Calculated properties

When hydrogen interstitial defect in amorphous In-Ga-Mg oxide of metal composition In:Ga:Mg = 1:1:1 (S4 (154-atom structural model)) is calculated with HSE06 (relaxed in HSE06) + transition-state theory with r2SCAN prefactors (remark: a learned potential made the glass; the activation energy is too high, to judge by measurements on In-Ga-Zn oxides), the E_a of defect diffusion in charge state +1, 100–400 °C is 1.43 eV and the log₁₀(D₀ / cm² s⁻¹) for charge state +1, 100–400 °C is -0.5.